DFT results

CsMnN$_{2}$ (space group Cmce) by r²SCAN -> Néel transition temperature 215 K, maximum magnon velocity 96 km/s
Fe$_{2}$Pd$_{3}$ (space group Cmcm) by r2SCAN + SOC -> m$_{orb}$(Fe) for M ∥ a 0.062 μ_B, Fe orbital magnetic moment (spin quantization axis along b) 0.055 μ_B